r2SCAN+rVV10 run on orthorhombic plumbous bromide (PbBr2) in Cmce, biaxially strained by +3% in the (001) plane finished: cell parameter a = 4.592 Å, lattice parameter b = 7.751 Å, lattice parameter c = 12.43 Å, mass per unit volume = 5.508 g/cc, mean nearest-neighbor separation = 3.055 Å, shortest Br–X distance (X in the first shell) = 3.055 Å [lab value: unstrained PbBr2 (Pnma): density 6.66 g/cm³]